Computed values

Calculations on the reaction [C8H17S]* + MoO2Cl2 → Cl* + [C8H17S]MoO2Cl* at a full inhibitor layer of 1-octanethiol (bound by OctSH → C8H17S* + ½ H2; 5.6 per nm²), less one molecule per cell, on TiN(100) (clean surface) (1.78 nm² surface unit cell, gas-phase pressure of 10 Pa) with transition-state theory on rev-vdW-DF2//r2SCAN+rVV10 (remark: not checked against measurements; from a constrained structure, not a true saddle; in the adsorbed product the ligand only bridges to the surface; other bonds change too; the reference layer relaxed to a lower form; the top may be a constrained point on the way into the layer; the top of the way in, as none of the reaction's own was located; with estimated vibrations) yield a base-10 logarithm of the per-site net rate in s⁻¹ at 250 °C, assuming no competing reactions of -3.4, a base-10 logarithm of the per-site net rate in s⁻¹ at 400 °C, assuming no competing reactions of -2.7 and a base-10 logarithm of the per-site net rate in s⁻¹ at 550 °C, assuming no competing reactions of -2.7.
Calculations on the reaction [C6H5N]H* + InCp → [C6H5N]In* + CpH (InCp = (cyclopentadienyl)indium) at a full inhibitor layer of aniline (bound by aniline → C6H6N* + ½ H2; 2.6 per nm²) on bare Mo(110) (1.54 nm² cell, gas at 10 Pa) with transition-state theory on optB88-vdW//r2SCAN+rVV10 (remark: not checked against measurements; an unconfirmed saddle; with estimated vibrations) yield a base-10 logarithm of the per-site net rate in s⁻¹ at 150 °C, assuming no competing reactions of -11.4, a base-10 logarithm of the per-site net rate in s⁻¹ at 250 °C, assuming no competing reactions of -9.3 and a base-10 logarithm of the per-site net rate in s⁻¹ at 350 °C, assuming no competing reactions of -7.8.
Calculations on the reaction Hf(OiPr)4 → C12H27HfO4* + H* (by C-H scission; Hf(OiPr)4 = tetraisopropoxohafnium) on bare Pt(111) (1.67 nm² cell, gas at 10 Pa) with transition-state theory on rev-vdW-DF2//r2SCAN+rVV10 (remark: this method missed its lab check on sticking probabilities; its electronic state is in doubt) yield a base-10 logarithm of the per-site net rate in s⁻¹ at 150 °C, assuming no competing reactions of 4.1, a base-10 logarithm of the per-site net rate in s⁻¹ at 250 °C, assuming no competing reactions of 4.1, a base-10 logarithm of the per-site net rate in s⁻¹ at 350 °C, assuming no competing reactions of 4.0 and a base-10 logarithm of the per-site net rate in s⁻¹ at 450 °C, assuming no competing reactions of 4.0.
With transition-state theory on r2SCAN+rVV10, we obtain for the reaction [C6H6N]* + Ta(NMe2)5 → NMe2* + [C6H6N]Ta(NMe2)4 (Ta(NMe2)5 = pentakis(dimethylamido)tantalum) at a full inhibitor layer of aniline (bound by aniline → C6H6N* + ½ H2; 5.4 per nm²), less one molecule per cell, on Cu (111), bare (1.48 nm² surface unit cell, gas-phase pressure of 10 Pa) (remark: not checked against measurements; a surface atom is drawn up, over an unknown barrier; an inhibitor lifts off the surface, over an unknown barrier; from a constrained structure, not a true saddle; the products lie above the transition state; with estimated vibrations) a base-10 logarithm of the per-site net rate in s⁻¹ at 150 °C, assuming no competing reactions of -22.3, a base-10 logarithm of the per-site net rate in s⁻¹ at 250 °C, assuming no competing reactions of -17.6 and a base-10 logarithm of the per-site net rate in s⁻¹ at 350 °C, assuming no competing reactions of -14.4.
With transition-state theory on rev-vdW-DF2//r2SCAN+rVV10, we obtain for the reaction MoO2Br2 → MoO2Br* + Br* at a full inhibitor layer of butanethiol (bound by BuSH → C4H9S* + ½ H2; 6.1 per nm²) on W (110), bare (1.48 nm² surface unit cell, gas-phase pressure of 10 Pa) (remark: not checked against measurements; from a constrained structure, not a true saddle; the adsorbed precursor is ionized, so this holds only at about one per cell; the inhibitors move aside, over an unknown barrier; the top may be a constrained point on the way into the layer; with estimated vibrations) a base-10 logarithm of the per-site net rate in s⁻¹ at 250 °C, assuming no competing reactions of -25.5, a base-10 logarithm of the per-site net rate in s⁻¹ at 400 °C, assuming no competing reactions of -20.0 and a base-10 logarithm of the per-site net rate in s⁻¹ at 550 °C, assuming no competing reactions of -16.5.
Calculations on the reaction [C7H8N]* + HfCl4 → Cl* + [C7H8N]HfCl3 at a full inhibitor layer of p-toluidine (bound by toluidine + OH* → C7H8N* + H2O; 4.2 per nm²) on a-HfO2 with a surface OH coverage of 6.7 per nm² (1.19 nm² surface unit cell, gas-phase pressure of 10 Pa) with transition-state theory on r2SCAN+rVV10 (remark: not checked against measurements; an unconfirmed saddle; one patch of a glass that a learned potential made; with estimated vibrations) yield a base-10 logarithm of the per-site net rate in s⁻¹ at 150 °C, assuming no competing reactions of -11.8, a base-10 logarithm of the per-site net rate in s⁻¹ at 250 °C, assuming no competing reactions of -9.8 and a base-10 logarithm of the per-site net rate in s⁻¹ at 350 °C, assuming no competing reactions of -8.5.
With transition-state theory on rev-vdW-DF2//r2SCAN+rVV10, we obtain for the reaction [C6H5N]H* + Ru(acac)3 → [C6H5N]Ru(acac)2* + Hacac (Ru(acac)3 = tris(acetylacetonato)ruthenium) at a full inhibitor layer of aniline (bound by aniline → C6H6N* + ½ H2; 1.9 per nm²) on bare Ru(0001) (1.57 nm² cell, gas at 10 Pa) (remark: not checked against measurements; the top may be a constrained point on the way into the layer; with estimated vibrations) a base-10 logarithm of the per-site net rate in s⁻¹ at 150 °C, assuming no competing reactions of -3.5, a base-10 logarithm of the per-site net rate in s⁻¹ at 250 °C, assuming no competing reactions of -4.2 and a base-10 logarithm of the per-site net rate in s⁻¹ at 350 °C, assuming no competing reactions of -4.7.
With transition-state theory on rev-vdW-DF2//r2SCAN+rVV10, we obtain for the reaction Mo(CO)6 → MoC6O6(NH2)* (in which the surface's Si-N bond parts, with what it took from the surface in brackets) on α-cristobalite SiO2(101) slab terminated with NH2 at 4.9 groups/nm² (1.63 nm² surface unit cell, gas-phase pressure of 10 Pa) (remark: this method missed its lab check on sticking probabilities; the product can fall back, so it assumes a further step that takes 1 s; the slab has a lower form; the surface is metastable, as it has a lower form; with estimated vibrations) a base-10 logarithm of the per-site net rate in s⁻¹ at 150 °C, assuming no competing reactions of -13.0, a base-10 logarithm of the per-site net rate in s⁻¹ at 250 °C, assuming no competing reactions of -10.8, a base-10 logarithm of the per-site net rate in s⁻¹ at 350 °C, assuming no competing reactions of -10.8 and a base-10 logarithm of the per-site net rate in s⁻¹ at 450 °C, assuming no competing reactions of -11.1.
Calculations on the reaction [C7H5O2]* + Hf(NMe2)4 → NMe2* + [C7H5O2]Hf(NMe2)3 (Hf(NMe2)4 = tetrakis(dimethylamido)hafnium) at a full inhibitor layer of benzoic acid (bound by PhCOOH + NH2* → C7H5O2* + NH3; 4.3 per nm²) on amorphous Si3N4 surface with 4.3 NH2 nm⁻² and 4.3 NH nm⁻² (1.16 nm² surface unit cell, gas-phase pressure of 10 Pa) with transition-state theory on r2SCAN+rVV10 (remark: not checked against measurements; from a constrained structure, not a true saddle; its edge-sharing tetrahedra may be unusually reactive; one patch of a glass that a learned potential made; the final products' energy is unknown; the slab has a lower form; with estimated vibrations) yield a base-10 logarithm of the per-site net rate in s⁻¹ at 150 °C, assuming no competing reactions of -113.1, a base-10 logarithm of the per-site net rate in s⁻¹ at 250 °C, assuming no competing reactions of -92.8 and a base-10 logarithm of the per-site net rate in s⁻¹ at 350 °C, assuming no competing reactions of -79.0.
With transition-state theory on r2SCAN+rVV10, we obtain for the reaction [C2H3O2]* + MoCl5 → Cl* + [C2H3O2]MoCl4* at a full inhibitor layer of acetic acid (bound by AcOH + OH* → C2H3O2* + H2O; 4.1 per nm²) on a-MoO3 with 4.1 OH/nm² (Mo native oxide model) (1.46 nm² surface unit cell, gas-phase pressure of 10 Pa) (remark: not checked against measurements; a structure isn't fully relaxed; from a constrained structure, not a true saddle; one patch of a glass that a learned potential made; the product can fall back, so it assumes a further step that takes 1 s; the reference layer relaxed to a lower form; with estimated vibrations) a base-10 logarithm of the per-site net rate in s⁻¹ at 250 °C, assuming no competing reactions of -4.2, a base-10 logarithm of the per-site net rate in s⁻¹ at 400 °C, assuming no competing reactions of -6.3 and a base-10 logarithm of the per-site net rate in s⁻¹ at 550 °C, assuming no competing reactions of -7.6.
With transition-state theory on ωB97M-V//r2SCAN+rVV10, we obtain for the reaction Ru(C6H6)(chd) → Ru(C6H6)* + chd (Ru(C6H6)(chd) = (benzene)(1,3-cyclohexadiene)ruthenium) on hydroxylated monoclinic ZrO2(-111) with 4.5 bridging OH nm⁻² (1.33 nm² surface unit cell, gas-phase pressure of 10 Pa) (remark: r2SCAN+rVV10 missed its lab check on sticking probabilities; a lower path may exist) a base-10 logarithm of the per-site net rate in s⁻¹ at 150 °C, assuming no competing reactions of -14.7, a base-10 logarithm of the per-site net rate in s⁻¹ at 250 °C, assuming no competing reactions of -12.2, a base-10 logarithm of the per-site net rate in s⁻¹ at 350 °C, assuming no competing reactions of -10.4 and a base-10 logarithm of the per-site net rate in s⁻¹ at 450 °C, assuming no competing reactions of -9.1.
With transition-state theory on rev-vdW-DF2//r2SCAN+rVV10, we obtain for the reaction O-H* + Hf(NMe2)4 → O-Hf(NMe2)3* + HNMe2 (Hf(NMe2)4 = tetrakis(dimethylamido)hafnium) at a full inhibitor layer of 3-hexyne (bound by hexyne + H* → C6H11*; 2.8 per nm²) on wurtzite CoO(0001) with 5.7 bridging OH per nm² (a model of cobalt's native oxide) (1.40 nm² cell, gas at 10 Pa) (remark: not checked against measurements; from a constrained structure, not a true saddle; the final products' energy is unknown; this method nearly closes the oxide's gap; with estimated vibrations) a base-10 logarithm of the per-site net rate in s⁻¹ at 150 °C, assuming no competing reactions of -49.2, a base-10 logarithm of the per-site net rate in s⁻¹ at 250 °C, assuming no competing reactions of -40.8 and a base-10 logarithm of the per-site net rate in s⁻¹ at 350 °C, assuming no competing reactions of -35.1.
With transition-state theory on rev-vdW-DF2//r2SCAN+rVV10, we obtain for the reaction MoF6 → MoF5* + F* at a full inhibitor layer of butylphosphonic acid (bound by BuPO3H2 + OH* → PC4H10O3* + H2O; 5.4 per nm²) on a-Al2O3 with a surface OH coverage of 7.2 per nm² (1.11 nm² surface unit cell, gas-phase pressure of 10 Pa) (remark: not checked against measurements; from a constrained structure, not a true saddle; one patch of a glass that a learned potential made; the final products' energy is unknown; the reference layer relaxed to a lower form; the slab has a lower form; with estimated vibrations) a base-10 logarithm of the per-site net rate in s⁻¹ at 250 °C, assuming no competing reactions of -56.6, a base-10 logarithm of the per-site net rate in s⁻¹ at 400 °C, assuming no competing reactions of -44.3 and a base-10 logarithm of the per-site net rate in s⁻¹ at 550 °C, assuming no competing reactions of -36.4.